Computed values

1. thermal ALD of Ru on Ru(0001) from Ru(CH3)Cp(CO)2, then N2H4, doses: 10 Pa for 2 s then 100 Pa for 10 s, with 5 s purges: a mean-field microkinetic model on rev-vdW-DF2 (worse than guessing on published processes) (remark: this model missed its lab check; the model has no sink for the precursor's carbon, so any that stays limits growth; rests on which adsorbates are assumed to crowd each other; the precursor may go on decomposing, so the real window may end far lower; the film may be impure; near this end, the cycles swing, perhaps falsely, and their mean is taken) lower limit of the ALD temperature window (scanned from 50 to 400 °C) 400 °C
2. α-cristobalite SiO2(101) with 4.9 OCH3 per nm², recoil ejection of CH3 from the surface, kick along the outward normal to the group CH3 as a whole, which has 1 C-O bond to the surface and whose C lies 1.02 Å below the highest atom, 1.63 nm² cell at 0 K: HSE06 on r²SCAN geometries (remark: not checked against measurements) rigid separation energy of neutral CH3 from the surface (no atoms relaxed) 4.65 eV
3. amorphous InGaZnO4 of low density (5.24 g/cm³), O atom (bonded to 1 In and 2 Ga; 2.55 Å from the defect) at an O vacancy holding one H (charge -1; as H on metal; the missing O was bonded to 1 In, 1 Ga and 1 Zn; nearest metals Zn at 1.5 Å, Ga at 1.9 Å, In at 2.2 Å, Zn at 2.7 Å and In at 3.1 Å): LAK on r²SCAN geometries (remark: such values missed their lab check; a learned potential made the glass; metals trap two of the electrons, and in HSE06 such forms are almost never as stable as charge +1) ¹⁷O quadrupolar coupling constant C_Q 5.19 MHz
4. Si(110):H with one H on every top-layer Si atom, plus 1.6 adsorbed H per nm², 1.25 nm^2 surface supercell: r²SCAN+rVV10 (remark: a rebuilt layer, which a real surface needn't reach; from a provisional projection) ICOHP(H-Si), mean for added H bonded to 1 Si -6.12 eV, average H–Si ICOBI of added H atoms coordinated to 1 Si 0.92
5. non-crystalline HfO2 with 6.7 F atoms per square nanometre, etch step *HfF5 + *O + HF(g) + H2O(g) → *HfF5-F + *O-H + H2O(g) (HF splitting its H-F bond over HfF5 and O, with H2O as the proton's relay), at a site where one Hf atom starts bonded to F at 1.89, F at 2.06, F at 2.09, F at 2.15, F at 2.16, O at 1.96 Å, 1.19 nm² cell: r²SCAN+rVV10 (remark: one patch of a glass that a learned potential made; one site of one small amorphous model; the surface is metastable, as it has a lower form) ZPE correction to the co-adsorption energy of the two molecules in the pre-reaction state 0.19 eV, change in zero-point energy from the separated reactants to the separated products 0.08 eV
6. interstitial O at the Σ3 (111)[1-10] STGB in CsCl-structured NiAl, areal solute density 1.76 atoms/nm²: RPBE (remark: not checked against measurements) minimum E_seg with respect to an equivalent bulk NiAl site (negative if bound) -1.21 eV
7. hydroxylated m-ZrO2(-111) with 4.5 bridging OH/nm², reaction O-H* + MoCp2H2 → O-MoH(C5H5)2* + H2 (MoCp2H2 = bis(cyclopentadienyl)dihydridomolybdenum), surface cell area 1.33 nm², p = 10 Pa: transition-state theory on HSE06-D3(BJ)//r²SCAN+rVV10 (remark: r2SCAN+rVV10 missed its lab check on sticking probabilities; includes a rearrangement of the surface; with estimated vibrations) base-10 logarithm of the unimolecular rate constant from the adsorbed state in s⁻¹ at 250 °C -7.6
8. Mo(110)-(2×1) with 0.5 ML of O in threefold hollow sites, surface O atom (bonded to 3 Mo, and to Mo of the adsorbate; 0.1 Å above the adsorbate-free surface's top heavy atom) beside reacted MoF6 (split into F4Mo (on Mo and O) and 2 × F (on Mo)), at a coverage of 0.89/nm²: r²SCAN on r²SCAN+rVV10 geometries (remark: other products may be lower) net Bader charge of the oxygen atom in the ground state -1.12 e, atoms-in-molecules (AIM) charge on O with the core vacancy present and its charge counted -0.77 e